Computed values

formula, symmetry, case, method, E_trap [eV], trap level above the valence band edge [eV], lattice deformation energy [eV], activation energy for hopping [eV]
barium digermanate, Cmce, self-localized hole, DFT-r2SCAN, 0.73, 2.03, 1.30, 0.06